GGA-PBEsol run on In5PdCa [#123] finished: magnetic moment = 0.00 μB/atom
r2SCAN+rVV10 run on GaSn2Bi [R3m], (01-18) surface finished: surface energy = 0.66 J/m2
the study of adsorption in HSE06 (starting from r2SCAN's structures) run on MoW3(1 1 0) surface [#225] finished: adsorption energy of O by HSE06 = -1.85 eV, adsorption energy of N by HSE06 = -2.24 eV, adsorption energy of N less that of O by HSE06 = -0.389 eV
r²SCAN run on CdTiB2O6 [#148] finished: electronic permittivity by r2SCAN = 4.28
r²SCAN run on MnVB3(1 1 1) surface [#63] finished: work function = 4.71 eV
r2SCAN+rVV10 run on Zn4Mg13Sr2 [#12] finished: mean surface energy of the equilibrium shape = 0.876 J/m², share of the equilibrium shape on its main form of face = 16 %, flatness of the equilibrium shape = 1.01, elongation of the equilibrium shape = 1.05, sphericity of the equilibrium shape = 0.96, formation energy of a 5 nm particle = 0.063 eV per atom
r2SCAN+rVV10 run on CuCsSe4 [#19] finished: volume = 28.6 Å³/atom
derived from HSE06, and from the study of doping limits (r2SCAN, against HSE06's band edges) run on chalcopyrite copper gallium ditelluride [#122] finished: span between the two doping limits = 1.09 eV
r²SCAN run on V54O [#123], ISPIN = 1 finished: formation energy = -0.09 eV/atom
r²SCAN run on Nb2Y5O12 [#12] finished: bulk modulus = 161 GPa
r2SCAN+rVV10 run on NaZr3Te6 [P-31m] finished: bulk modulus = 25 GPa
r²SCAN run on Zr3HfN [#31], Al at an interstitial site (Al_i) finished: binding energy of one added Al atom = -1.94 eV, voltage for one added Al atom = -0.65 V, volume that one added Al atom takes up = 22.5 Å³, change of the cell's net moment with one Al atom added = 0.00 μB